DFT results

1. trigonal HfNbCSn in No. 164, (11-20) slab, 8.2 Å slab: r2SCAN+SOC E_vac − E_F 3.80 eV
2. monoclinic Mn2CoNi in No. 12: DFT (PBEsol) Co–neighbour distance averaged over the 12 closest atoms 2.428 Å, Ni–neighbour distance averaged over the 12 closest atoms 2.434 Å
3. tetragonal CaZn2Al2 in No. 139, neutral Ca_Al center, relative to the pure elements, supercell of 25 atoms: DFT (r2SCAN) defect formation energy 1.61 eV
4. tetragonal W4Mn in No. 87, (100) slab, 6.9 Å slab: DFT (PBEsol) E_vac − E_F 4.16 eV
5. monoclinic Y2C3N6 in No. 12: DD-RSH-CAM computed width of the largest electronic gap close to E_F 4.616 eV, computed ε(lowest unoccupied) − ε(highest occupied) 4.616 eV
6. tetragonal LaYO2Te in No. 107: MACE-MPA-0 (machine-learned potential) shear modulus (VRH average) 36.71 GPa, E_VRH 96.45 GPa, stiffness matrix element C11 170.6 GPa, stiffness matrix element C12 49.52 GPa, stiffness matrix element C13 51.46 GPa, stiffness matrix element C33 135.0 GPa
7. trigonal Li2BaCaP2 in No. 164: SCAN+rVV10 CBM effective mass 0.49 m_0
8. Ruddlesden-Popper Ba2SnO4, (100) slab, 10.4 Å slab: hybrid DFT (HSE06) specific surface energy 0.91 J/m^2
9. monoclinic SrCoTeO5 in No. 15: HISS net magnetic moment μ 0.38 μ_B/atom
10. tetragonal Pd5Au2Cu in No. 139, Pt_Au center, 25% Pt doping: DFT (LDA) (remark: doubtful: the k-mesh, or the interpolation on it, may be too coarse) density of states N(E) averaged over approximately E_F ± 0.4 eV 1.123 states/eV per atom
11. triclinic Fe3PtNi4 in No. 2: DFT (r2SCAN) net magnetic moment μ 1.52 μ_B/atom
12. tetragonal CaMgAg5 in No. 119, (100) slab, 7.1 Å slab: DFT (PBEsol) specific surface energy 1.07 J/m^2
13. monoclinic K2NaInI4 in No. 10, neutral I_In center, 32 atoms per supercell: r2SCAN+D3(BJ)-ATM computed width of the largest electronic gap close to E_F 2.249 eV, computed ε(lowest unoccupied) − ε(highest occupied) 0.940 eV
14. Sc6As4TeS in C2/m: hybrid DFT (HSE06) compression modulus 90 GPa
15. triclinic Nb2W2S5Se3 in No. 1, Sb_Se center (site 3 of 3), on 1 of 6 sublattice sites: hybrid DFT (HSE06) (remark: doubtful: it includes the strain energy of another functional's geometry) energy of substitution 2.38 eV
16. orthorhombic Cu3SbTe4 in No. 31, (110) slab, 11.1 Å slab: DFT (LDA) computed band gap 0.00 eV